formula; case; method; remark; enthalpy at 298 K relative to the separated reactants [kJ/mol]
the reactant complex of the gas-phase ligand exchange Ti(N(CH3)2)2Cl2 + SiH3N(CH3)2 → Ti(N(CH3)2)3Cl + SiH3Cl; singlet; PBE0-D3(BJ)//ωB97X-D3(BJ); not checked against measurements; -28.1
the reactant complex of the gas-phase ligand exchange Si(CH3)(OCH3)3 + Al(CH3)3 → Si(CH3)2(OCH3)2 + Al(CH3O)(CH3)2; singlet; ωB97M-V//ωB97X-D3(BJ); not checked against measurements; -82.8
product complex for the gas-phase ligand-exchange reaction InHF2 + SiH4 → InH2F + SiH3F; singlet spin state; PW6B95-D3(BJ)//ωB97X-D3(BJ); not checked against measurements; -110.4
an intermediate of the gas-phase oxidative addition RuH2(PF3)3 + SiH4 → RuH3(SiH3)(PF3)3; singlet, with both the old and the new bonds; r²SCAN-D4//ωB97X-D3(BJ); not checked against measurements; -124.3
the reactant complex of the gas-phase protolysis Ti(CH3O)2Cl2 + CH3OH → Ti(CH3O)3Cl + HCl; singlet; PW6B95-D3(BJ)//ωB97X-D3(BJ); not checked against measurements; -46.5
the product complex of the gas-phase protolysis GaHF2 + H2 → GaH2F + HF; singlet; r²SCAN-D4//ωB97X-D3(BJ); not checked against measurements; 30.7
association complex formed by MoO2Cl2 and In(CH3)3 in the gas phase before they exchange ligands to yield MoO2(CH3)Cl and In(CH3)2Cl; singlet spin state; PBE0-D3(BJ)//ωB97X-D3(BJ); not checked against measurements; -23.9
RC of the gas-phase abstraction step F + Al(N(CH3)2)3 → HF + Al(CH3NCH2)(N(CH3)2)2; S = 1/2; ωB97M-V//ωB97X-D3(BJ); not checked against measurements; -409.6
reactant complex (RC) of the protolysis MoO2(OH)Cl(g) + H2O(g) → MoO2(OH)2(g) + HCl(g); singlet spin state; PBE0-D3(BJ)//ωB97X-D3(BJ); not checked against measurements; -31.8
association complex formed by InF3 and BBr3 in the gas phase before they exchange ligands to yield InBrF2 and BBr2F; singlet spin state; ωB97M-V//ωB97X-D3(BJ); not checked against measurements; -45.8
intermediate of the gas-phase reaction Hf(CH3O)(MeCp)2(CH3) + SiH(NH2)3 → HfH(MeCp)2(CH3) + Si(NH2)3(OCH3); "singlet, with both the old and the new bonds; second reactant: a molecular model of a hydride on nitride; surface modeled: silicon nitride"; PW6B95-D3(BJ)//ωB97X-D3(BJ); not checked against measurements; -1.8
pre-reactive complex of the gas-phase protonolysis reaction MoOCl3 + CH3CH(CH3)OH -> MoO(CH3CH(CH3)O)Cl2 + HCl; S = 1/2; PW6B95-D3(BJ)//ωB97X-D3(BJ); not checked against measurements; -104.0
the reactant complex of the gas-phase protolysis RhCl(PF3)2 + (CH3)3CNH2 → Rh((CH3)3CNH)(PF3)2 + HCl; singlet; ωB97M-V//ωB97X-D3(BJ); not checked against measurements; -169.3
pre-reactive complex of the gas-phase protonolysis reaction MoOCl3 + (CH3)2NNH2 -> MoO(CH3N(CH3)NH)Cl2 + HCl; S = 1/2; PW6B95-D3(BJ)//ωB97X-D3(BJ); not checked against measurements; -129.8
product complex for the gas-phase abstraction reaction WBr5 + GeH3 → WBr4 + GeH3Br; S = 1; ωB97M-V//ωB97X-D3(BJ); "not checked against measurements; strong spin-orbit coupling is left out"; -215.0
reactant complex (RC) for the insertion reaction BBr3 + SiHCl → BBr2SiHBrCl in the gas phase; singlet spin state; r²SCAN-D4//ωB97X-D3(BJ); not checked against measurements; -93.4
reactant complex of the gas-phase abstraction Co(acac)2 + CH3 → Co(CH3C(O)CHC(CH2)O)(acac) + CH4; "quintet; acac: acetylacetonate"; r²SCAN-D4//ωB97X-D3(BJ); not checked against measurements; -5.8
reactant complex of the gas-phase reaction MoH2Cp2 + Si(NH2)(OSiH3)3 → MoH(NHSi(OSiH3)3)Cp2 + H2; "singlet; second reactant: a molecular model of an amino group on oxide; surface modeled: silicon oxynitride"; PW6B95-D3(BJ)//ωB97X-D3(BJ); not checked against measurements; -45.6
reactant complex of the gas-phase abstraction Rh(Me-amd)(CO)2 + Cl → Rh(CH3NC(CH3)NCH2)(CO)2 + HCl; "doublet; Me-amd: N,N'-dimethylacetamidinate"; r²SCAN-D4//ωB97X-D3(BJ); not checked against measurements; -186.9
association complex formed by CoCl2 and SiH2I2 in the gas phase before they exchange ligands to yield CoClI and SiH2ClI; quartet state; ωB97M-V//ωB97X-D3(BJ); not checked against measurements; -48.3
product complex of the gas-phase ligand exchange Rh(hfac)(CO)2 + BH3 → RhH(CO)2 + BH2OC(CF3)(CHC(CF3)(O)); "singlet; hfac: hexafluoroacetylacetonate"; ωB97M-V//ωB97X-D3(BJ); not checked against measurements; -81.3
reactant complex of the gas-phase reaction MoO2(acac)2 + SiH3NHSiH3 → MoO(N(SiH3)2)(acac)2(OH); "singlet; second reactant: a molecular model of an imide bridge; surface modeled: silicon nitride; acac: acetylacetonate"; ωB97M-V//ωB97X-D3(BJ); not checked against measurements; -35.4
the reactant complex of the gas-phase abstraction Ir(EtCp)(CO)2 + CH3 → Ir(cyclo[C(CH2CH2)CHCHCHCH])(CO)2 + CH4; doublet; r²SCAN-D4//ωB97X-D3(BJ); not checked against measurements; -4.9
the reactant complex of the gas-phase protolysis YCl3 + CH3CH(CH3)OH → Y(CH3CH(CH3)O)Cl2 + HCl; singlet; r²SCAN-D4//ωB97X-D3(BJ); not checked against measurements; -144.2
product complex of the gas-phase ligand exchange Zr(N(CH3)2)4 + AlH3 → ZrH(N(CH3)2)3 + AlH2(N(CH3)2); singlet spin state; r²SCAN-D4//ωB97X-D3(BJ); not checked against measurements; -170.3
reactant complex of the gas-phase ligand exchange Mo((CH3)3CN)2(N(CH3)2)2 + SiH2Cl2 → Mo((CH3)3CN)2(N(CH3)2)Cl + SiH2ClN(CH3)2; singlet spin state; PW6B95-D3(BJ)//ωB97X-D3(BJ); not checked against measurements; -39.5
reactant complex (RC) of the protolysis Hf(NH2)2F2(g) + NH3(g) → Hf(NH2)3F(g) + HF(g); singlet spin state; PBE0-D3(BJ)//ωB97X-D3(BJ); not checked against measurements; -73.9
reactant-side complex (gas-phase silylation, YCl3 + SiH2Cl2 → Y(SiHCl2)Cl2 + HCl); singlet spin state; ωB97M-V//ωB97X-D3(BJ); not checked against measurements; -63.3
intermediate of the gas-phase ligand exchange YCp3 + Al(CH3)3 → Y(CH3)Cp2 + Al(CH3)2Cp; on the singlet surface, new bonds made with the old ones still present; PW6B95-D3(BJ)//ωB97X-D3(BJ); not checked against measurements; -41.4
product complex of the gas-phase protolysis RuCp2 + CH3CH2OH → Ru(CH3CH2O)Cp + CpH; singlet spin state; PW6B95-D3(BJ)//ωB97X-D3(BJ); not checked against measurements; 147.1
reactant complex (RC) of the protolysis Sn(OH)Cl3(g) + H2O(g) → Sn(OH)2Cl2(g) + HCl(g); singlet spin state; PBE0-D3(BJ)//ωB97X-D3(BJ); not checked against measurements; -40.4
product complex for the gas-phase protonolysis reaction Ir(CH3O)F5 + CH3OH → Ir(CH3O)2F4 + HF; quartet state; ωB97M-V//ωB97X-D3(BJ); "not checked against measurements; strong spin-orbit coupling is left out"; -80.3